Simulation summary

BaCdAsF (P4/nmm), temperature: 300, mass of: Cd, mass: 65.4
functional: Boltzmann equation in the hybrid HSE06, with Cd's mass set to 65.4
HSE06 Boltzmann-transport mean phonon thermal conductivity at 300 K with mass substitution on one element: 2.98 W m⁻¹ K⁻¹
maximum directional κ_lat at T = 300 K from the phonon BTE with HSE06 force constants and an artificial mass for one element: 3.43 W m⁻¹ K⁻¹
lattice thermal conductivity along the least conductive direction at 300 K (BTE, HSE06, atomic mass of one element changed): 2.07 W m⁻¹ K⁻¹
HSE06 BTE anisotropy factor of κ_lat (max/min over directions) at T = 300 K with the mass of one atomic species changed: 1.66
directionally averaged lattice thermal conductivity of the isotopically pure crystal at 300 K from the Boltzmann transport equation using HSE06, with an altered atomic mass for one element: 2.98 W m⁻¹ K⁻¹
average fractional linewidth Γ/ω at T = 300 K from the HSE06 phonon BTE with a fictitious mass for one atomic species: 2.76 %